Simulation summary

1. Sc2Rh3Al9 (C2/c), (100) surface: DFT (r2SCAN) electron work function 4.48 eV
2. tetragonal CoYC2 (P4_1): DFT (r2SCAN) (remark: the magnetic order is undecided) maximum local moment m_max 0.30 Bohr magnetons, saturation magnetization 0.00 T, energetic preference for ferromagnetism over the lowest-lying alternative ordering -3 meV per magnetic atom
3. Tl2Sr2TiNb2O10 (I4/mmm): DFT-PBEsol ΔHf -2.62 eV atom⁻¹
4. orthorhombic Sn29Ni16La12Ba4Sb3 (Cmm2): DFT (r2SCAN) total magnetic moment per atom 0.00 μB/atom
5. triclinic Ta7ThLa7SiO32 (P1): r²SCANh computed bandgap 4.83 eV
6. monoclinic ordered SiSe0.5S1.5 (P2_1/c): DFT (r2SCAN) compression modulus 11 GPa
7. CsTa16C8P4Se8 (P-6m2): DFT (r2SCAN) average volume per atom 18.4 Å^3/atom
8. tetragonal Zr3Sb (I-4): DFT (r2SCAN) total magnetic moment per atom 0.00 μB/atom
9. hexagonal PbCa3O (10-10) (P6_3/mmc): DFT (r2SCAN) surface energy σ 0.93 J/m^2
10. rhombohedral Fe3V3Si2 (R32): DFT (r2SCAN) compression modulus 170 GPa
11. monoclinic W2AgTlO8 (P2/c): hybrid DFT (HSE06) total magnetic moment per atom 0.00 μB/atom
12. Y7Sb3Se6 (P-31m), (0001) surface, slab: large: the study of adsorption in HSE06+D4 (starting from r²SCAN+rVV10's structures) adsorption energy E_ads of CO calculated using HSE06 with the D4 dispersion correction -0.57 eV